Calculated properties

1. LiSrGa (I4/mmm): r2SCAN meta-GGA n(Ga 4s) per atom summed over filled states 1.4, centre of gravity of the occupied Ga 4s states with respect to the Fermi energy -5.76 eV, n(Ga 4p) per atom summed over filled states 3.2, centre of gravity of the occupied Ga 4p states with respect to the Fermi energy -1.24 eV
2. tetragonal La4NiBi2 (I4/mmm): r²SCAN+rVV10 n(La 5d) per atom summed over filled states 2.2, centre of gravity of the occupied La 5d states with respect to the Fermi energy -2.12 eV, n(La 4f) per atom summed over filled states 0.2, centre of gravity of the occupied La 4f states with respect to the Fermi energy -1.76 eV, n(Ni 3d) per atom summed over filled states 8.7, centre of gravity of the occupied Ni 3d states with respect to the Fermi energy -3.15 eV
3. rhombohedral Li6CdPb (R-3m): r2SCAN meta-GGA n(Cd 4d) per atom summed over filled states 10, centre of gravity of the occupied Cd 4d states with respect to the Fermi energy -9.04 eV, n(Pb 6s) per atom summed over filled states 1.7, centre of gravity of the occupied Pb 6s states with respect to the Fermi energy -8.54 eV, n(Pb 6p) per atom summed over filled states 4.0, centre of gravity of the occupied Pb 6p states with respect to the Fermi energy -1.62 eV
4. monoclinic Pd8Cu2Si (C2/m): r2SCAN meta-GGA n(Pd 4d) per atom summed over filled states 9.4, centre of gravity of the occupied Pd 4d states with respect to the Fermi energy -2.62 eV, n(Cu 3d) per atom summed over filled states 9.8, centre of gravity of the occupied Cu 3d states with respect to the Fermi energy -2.06 eV, n(Si 3p) per atom summed over filled states 2.5, centre of gravity of the occupied Si 3p states with respect to the Fermi energy -4.65 eV